DFT-HSE06 predicts that the neutral point defect Ga(Al) in Ga3AlNP3 in P3m1, trigonal (periodic cell with 32 atoms) has a calculated width of the largest electronic gap close to EF of 0.255 eV and a calculated energy separation between the highest filled and lowest empty states of 0.255 eV.

DFT-PBEsol predicts that the neutral point defect Cu(i) in ScPbIO6 in P312, trigonal (27 atoms per supercell, pure elements as reference) (remark: doubtful: two programs disagree under PBEsol) has an energy of formation of 0.96 eV.

DFT-r2SCAN predicts that Si substituting for Al (site 5 of 7) in GaAl7P7As in Cm (14.3% Si) has a cell length a of 25.25 Å, a b of 3.884 Å, a lattice constant c of 6.699 Å, a mean dopant-site bond length (CN = 4) of 2.310 Å and a relative change in mean atomic volume of -1.685 %.

SCAN+rVV10 predicts that the point defect Rb(Ba) in NiAs-type BaO in P63/mmc, hexagonal (site fraction 1/18) has a net μ_spin per cell of 0.935 Bohr magnetons and a highest spin moment of any atom of 0.055 Bohr magnetons.

SevenNet-0 (machine-learned potential) gives MgHgI2 in P63/mmc a ΔHf of -0.86 eV/atom.

DFT-PBEsol gives the point defect Sn(As) in Th3P4-type Th3As4 (site fraction 1/16) (remark: doubtful) a n(589 nm) of 4.485.

DFT-HSE06 predicts that Ga8Al2N4As3P3 in Pm, monoclinic has an average DOS within approximately ±0.4 eV of the Fermi level of 0.044 states/eV per atom.

DFT-r2SCAN gives CaAl2Po4 in I422, tetragonal a volume of 34.7 Å³/atom.

PBEsol+DMFT predicts that the point defect Au(Fe) in CuAl2-type FeGe2 (site fraction 1/8) has a largest persistent d-electron local moment in the paramagnet of 1.461 Bohr magnetons and a maximum short-time (τ = 0) d-shell moment of 2.110 Bohr magnetons.

DFT (LDA) gives SnGeS2Se2 in P21/m (remark: doubtful: the gap is so narrow that the bands may be inverted) a hole effective mass (harmonic mean over directions) of 0.538 m0.

DFT-PBEsol predicts that the neutral point defect Nb(Ta) (next to 6 Mo, 2 Nb and 6 Ta) in Ta4NbMo3 in Pmmm, orthorhombic (32 atoms per supercell, pure elements as reference) has an energy of formation of 0.08 eV.

DFT-PBEsol gives Ca2YGa6 in P6/mmm, hexagonal (remark: without LO-TO splitting) a top zone-centre optical mode of 243 cm⁻¹.